DFT results

Q: What does WC give for K₄GaBr₅ (I4) ((001) biaxial strain, ε = +2%)?
A: The atomic volume is 36 Å^3/atom.